DFT results

MoSi2 (moly disilicide) (I4/mmm, tetragonal), silver in an interstitial position (Ag_i) by RPBE on r2SCAN geometries (remark: not checked against measurements; may not be converged with the cell's size) -> impurity formation energy of Ag with μ_Ag = E_bulk(Ag) 6.39 eV
amorphous Si4O5N2 with one added Na atom, q = +1, EF = Eg/2 above the VBM, average of the lowest-energy sites of all cells by PBEsol on r2SCAN geometries (remark: not checked against measurements; a learned potential made the glass) -> E_sol vs. bulk Na -1.39 eV, incorporation energy relative to an isolated Na atom -2.54 eV
amorphous SiO2 with one added Sb atom, q = +1, EF = Eg/2 above the VBM, average of the lowest-energy sites of all cells by r²SCAN (remark: not checked against measurements; a learned potential made the glass) -> E_sol vs. bulk Sb 3.04 eV, incorporation energy relative to an isolated Sb atom 0.50 eV
WN (tungsten mononitride) (Pm-3m, cubic), copper substituting for tungsten (CuW), chemical-potential range limited by precipitation of the pure elements or by vacancies forming spontaneously, without other compounds as competing phases by RPBE on r2SCAN geometries (remark: not checked against measurements) -> defect formation energy of dissolved Cu, W-rich chemical potentials, bulk Cu reference 2.94 eV, defect formation energy of dissolved Cu, N-rich chemical potentials, bulk Cu reference 2.46 eV
Zn interstitial in hydrogenated amorphous silicon nitride (a-SiN:H, 20 at.% H), charge 0 e, most stable site in each amorphous cell, cell-averaged by r²SCAN (remark: not checked against measurements; the glass is a bond-switching model; the guest binds to a flaw of the glass in some cells) -> E_sol vs. bulk Zn 0.84 eV, incorporation energy relative to an isolated Zn atom -0.64 eV
amorphous Si3N4 with one added La atom, q = +1, EF = Eg/2 above the VBM, average of the lowest-energy sites of all cells by PBEsol on r2SCAN geometries (remark: not checked against measurements; a learned potential made the glass; the guest binds to a flaw of the glass in some cells) -> E_sol vs. bulk La -2.10 eV, incorporation energy relative to an isolated La atom -6.84 eV
TiB2 (P6/mmm), interstitial O, most stable site, O next to 1 B, O taken from O2 gas by r²SCAN (remark: not checked against measurements) -> solution energy without ZPE correction 2.44 eV, heat of solution with zero-point correction 2.52 eV
amorphous AlN with one added Na atom, q = +1, EF = Eg/2 above the VBM, average of the lowest-energy sites of all cells by DD-PBE0 on r2SCAN geometries (remark: not checked against measurements; a learned potential made the glass; the glass settled further in some cells) -> incorporation energy relative to an isolated Na atom -0.97 eV
amorphous Al2O3, one N2 molecule, at one cell's lowest site, centred 2.32 Å from the nearest atom of the undisturbed glass, closest contact N to Al 2.14 Å by r2SCAN on r2SCAN+rVV10 geometries (remark: not checked against measurements; a learned potential made the glass; for the intact gas, which may also react with the glass) -> solution energy (relative to the free gas, negative if bound) 1.06 eV
AuAl2 (Fm-3m), N trapped at a vacancy of Au, N next to 4 Al, including the vacancy's formation, N taken from NH3 with release of H2, removed Au referred to the pure element by r²SCAN (remark: not checked against measurements) -> solution energy without ZPE correction 2.97 eV, heat of solution with zero-point correction 2.53 eV
Ni3Si (trinickel silicide) (Pm-3m, cubic), N trapped at a vacancy of Si, vacancy creation plus N insertion beside 1 Si and 4 Ni, NH3 dissociating to supply N and give off H2, removed Si at the pure element's chemical potential by r²SCAN (remark: not checked against measurements) -> solution energy without ZPE correction 5.54 eV, heat of solution with zero-point correction 5.13 eV
amorphous SiOCN with 11 at.% H (Si40O40N18C10H14 model), one H2 molecule, energetically preferred site in one glass model, centered 2.55 Å from the nearest atom of the unperturbed network, closest approach H–H at 2.40 Å by r2SCAN on r2SCAN+rVV10 geometries (remark: not checked against measurements; the glass is a bond-switching model) -> solution energy (relative to the free gas, negative if bound) -0.05 eV
W (wolfram) (Im-3m, cubic), carbon in an interstitial position (C_i), lowest-energy site, C coordinated by 6 W, relative to C in diamond by r²SCAN (remark: this method missed its lab check on heats of solution) -> solution energy without ZPE correction 2.02 eV
an extra Ru atom in amorphous silicon oxycarbide with 9% C and no H, charge +2, Fermi level at mid-gap, mean over cells' lowest sites by HSE06 on r2SCAN geometries (remark: not checked against measurements; the glass is a bond-switching model) -> incorporation energy relative to an isolated Ru atom 0.07 eV
amorphous Al2O3 with one added Mo atom, q = +2, EF = Eg/2 above the VBM, average of the lowest-energy sites of all cells by r²SCAN (remark: not checked against measurements; a learned potential made the glass; the glass settled further in some cells) -> E_sol vs. bulk Mo 2.73 eV, incorporation energy relative to an isolated Mo atom -2.89 eV
CuAl2 (copper dialuminide) (I4/mcm, tetragonal), O trapped at a vacancy of Al, O coordinated by 3 Al, vacancy formation energy included, O from H2O releasing H2, removed Al referenced to elemental Al by r²SCAN (remark: not checked against measurements) -> solution energy without ZPE correction -0.48 eV, heat of solution with zero-point correction -0.70 eV